First-principles data

With r2SCAN, we obtain for BeCdO2 (I-42d) a mean atomic volume of 10.4 A^3/atom.